With HSE, we obtain for the Ca–H complex (Ca_Hf–H_i) in monoclinic HfO2 (spin-polarized, total moment 1 μB at charge state 0 and 0 μB at charge state -1) (remark: one charge is never the lowest (negative U)) a transition level ε(0/-1) measured from the VBM of 0.69 eV and a transition level ε(0/-1) measured down from the CBM of 5.03 eV.
Calculations on the reaction N2H4* → 2 NH2* on Ir(111) precovered with 1.2 (EtCp) per nm² (1.61 nm² cell) with r²SCAN+rVV10//rev-vdW-DF2 (remark: the same calculation in rev-vdW-DF2 missed its lab check on clean surfaces' barriers; any barrier to entering the layer is left out) yield an Ea,app (from the gas-phase reactant) of -1.20 eV.
With TASK, we obtain for Ge on Si's site near the interface of SiO2 on Si0.75Ge0.25(001) strained to Si (a-SiO2 side, 1.6 Å from interface 2, site with 4 O nearest neighbors) (remark: one site in one model; shallow levels aren't counted) a charge state stable throughout the band gap of Si0.75Ge0.25 of 0.00 e.
Calculations on a bilayer of H-MoSTe (S-Mo-Te from the bottom) on H-MoSTe (Te-Mo-S from the bottom) with its upper layer shifted 7/12 of the cell's long diagonal from AbA AcA stacking (sites lettered from the bottom, anions in capitals, AbA BaB is at 1/3) with r²SCAN+rVV10 (remark: not checked against measurements) yield a stacking energy relative to AbA BaB of 5.84 meV per unit cell and a van der Waals gap (distance between facing atomic planes) of 3.050 Å.